{"compound": "initially bare amorphous HfO₂, then with 0.8 HF per nm² added", "system": "recoil ejection of F from the surface, kick along the outward normal to the F atom, which has 1 F-Hf bond to the surface and lies 0.21 Å below the highest atom, 1.19 nm² cell at 0 K", "method": "DFT-r2SCAN", "remark": "a learned potential made the glass", "pre-kick F-Hf surface-attachment bond length [Å]": 1.91, "q_Bader of the kicked F (before the kick) [e]": -0.70, "average Bader charge on the bonded Hf neighbours prior to recoil [e]": 2.66}